{"formula": "dissociative electron capture by gaseous CuCl(CO) to give Cu(CO) + Cl⁻", "xc": "r2SCAN-D4//ωB97X-D3(BJ)", "remark": "not checked against measurements", "thermochemical threshold energy at 0 K [eV]": 1.51}
{"formula": "gas-phase ion-pair formation e⁻ + RuCpH(CO) → RuH(CO)⁺ + Cp⁻ + e⁻", "xc": "PBE0-D3(BJ)//ωB97X-D3(BJ)", "remark": "not checked against measurements", "thermochemical threshold energy at 0 K [eV]": 9.94}
{"formula": "dissociative electron capture by gaseous IrH(PF3)3 to give Ir(PF3)3 + H⁻", "xc": "B2GP-PLYP-D3(BJ)//ωB97X-D3(BJ)", "remark": "not checked against measurements", "thermochemical threshold energy at 0 K [eV]": 2.95}
{"formula": "the gas-phase ion-pair formation e⁻ + SnHMe2 → SnMe2⁺ + H⁻ + e⁻", "xc": "ωB97M-V//ωB97X-D3(BJ)", "remark": "not checked against measurements", "thermochemical threshold energy at 0 K [eV]": 8.84}
{"formula": "the gas-phase dissociative ionization e⁻ + Ir(acac)(CO) → Ir(CO)⁺ + acac + 2 e⁻", "case": "acac: acetylacetonato", "xc": "PBE0-D3(BJ)//ωB97X-D3(BJ)", "remark": "not checked against measurements", "thermochemical threshold energy at 0 K [eV]": 12.15}
{"formula": "gas-phase dissociative electron attachment e⁻ + SiMe2(nPr) → SiMe2⁻ + nPr", "xc": "CCSD(T)//ωB97X-D3(BJ)", "remark": "not checked against measurements", "thermochemical threshold energy at 0 K [eV]": 2.06}
{"formula": "gas-phase dissociative ionization e⁻ + FeCpH → FeCp + H⁺ + 2 e⁻", "xc": "B2GP-PLYP-D3(BJ)//ωB97X-D3(BJ)", "remark": "not checked against measurements; a ground state's spin is unsure", "thermochemical threshold energy at 0 K [eV]": 16.62}
{"formula": "gas-phase ion-pair formation e⁻ + Hmmp → CH3OCH2C(CH3)OH⁺ + CH3⁻ + e⁻", "case": "parent molecule: 1-methoxy-2-methyl-2-propanol", "xc": "r2SCAN-D4//ωB97X-D3(BJ)", "remark": "not checked against measurements", "thermochemical threshold energy at 0 K [eV]": 9.35}